Computed values

With r2SCAN+rVV10, we obtain for monoclinic Ta$_2$NiS$_6$ (C2/m, #12) a G-modulus of 27 GPa and a Young modulus of 68 GPa.
Experiment gives Ge2Se3 (amorphous) a shear modulus of 8.86 GPa (glass, listed for glass transition range). Calculations on rhombohedral Ge$_2$Se$_3$ (R$\bar{3}$m, #166) with DFT (r2SCAN) yield a G-modulus of 10 GPa and a Young modulus of 27 GPa.
With r2SCAN+D4, we obtain for rhombohedral BiSe$_2$ (R$\bar{3}$m, #166) a G-modulus of 9 GPa and a Young modulus of 26 GPa.
Calculations on elpasolite Cs$_2$NaGdBr$_6$ with DFT (r2SCAN) yield a G-modulus of 10 GPa and a Young modulus of 25 GPa.
Calculations on cubic inverse perovskite Ca$_3$GeO with DFT (r2SCAN) yield a G-modulus of 56 GPa and a Young modulus of 130 GPa.
Calculations on Hf4CoBi2 (I4/mcm) with DFT (r2SCAN) yield a G-modulus of 55 GPa and a Young modulus of 138 GPa.
Calculations on CsUVO6 (P21/c) with DFT (r2SCAN) yield a G-modulus of 21 GPa and a Young modulus of 54 GPa.
Calculations on GdIrAl2 (No. 63) with DFT (r2SCAN) yield a G-modulus of 50 GPa and a Young modulus of 128 GPa.
With DFT (r2SCAN), we obtain for rhombohedral Dy$_2$Ho$_2$Ir$_3$ (R$\bar{3}$m, #166) a G-modulus of 46 GPa and a Young modulus of 122 GPa.
Calculations on rhombohedral YTaC$_2$ (R$\bar{3}$m, #166) with r2SCAN+rVV10 yield a G-modulus of 168 GPa and a Young modulus of 403 GPa.
With DFT (r2SCAN), we obtain for orthorhombic Sr$_2$SnO$_4$ (Pbam, #55) a G-modulus of 57 GPa and a Young modulus of 148 GPa.
Calculations on La3Pt4Zn4 (Immm) with DFT (r2SCAN) yield a G-modulus of 25 GPa and a Young modulus of 71 GPa.